First-principles data

Within r2SCAN, potassium barium neptunium oxide (K₂BaNpO₅) (Immm) is found to have a conduction-band effective mass of 3.90 m_0.
Within r2SCAN+rVV10, BaIn₂Te₂S₂ (Cccm) is found to have a C11 of 77.8 GPa, a C12 of 16.7 GPa, a C13 of 18.6 GPa, a C22 of 44.7 GPa, a C23 of 13.8 GPa and a C33 of 46.7 GPa.